Calculated properties

## In2GaSbAs2 [P3m1], (11-20) surface, 6.6 Å film
PBE results
average nearest-neighbour interatomic distance: 2.608 Å
slab thickness between the outermost nuclei: 4.929 Å
minimum atomic pair distance r$_{min}$: 2.462 Å